We ran rev-vdW-DF2 on H in a subsurface interstitial site of stepped Rh(211) (energetically most favourable site 2.15–4.3 Å into the slab, at 1.4 H atoms per square nanometre) (remark: this method missed its lab check on pure metals) and found that its energy relative to H on the surface is 0.93 eV.

We ran rev-vdW-DF2 on interstitial H in the subsurface of ferromagnetic Ni(111) (H coverage 14.7 atoms/nm² (7 per cell), most weakly bound atom at its most stable subsurface site within 2.15 Å of the surface, the rest staying adsorbed) (remark: this method missed its lab check on pure metals) and found that its energy relative to H on the surface is 0.52 eV.